First-principles data

Task: estimate the DFT (PBEsol) result for Nb substituting for Ru in Sr3CoRuO6 (R-3c) (1 in 4).
Answer: substitution energy -5.45 eV